Simulation summary

We ran r²SCAN with semicore states on a Ga atom (bonded to 4 O at 1.81 to 1.90 Å) (the lower in coupling of 2 such) in low-density non-crystalline InGaZnO<sub>4</sub> (mass density 4.75 g/cm³) (non-defective cell, melt-quench realization 6) (remark: such values missed their lab check; a learned potential made the glass) and found that its ⁷¹Ga quadrupole coupling C_Q (eQV_zz/h) is -13.7 MHz.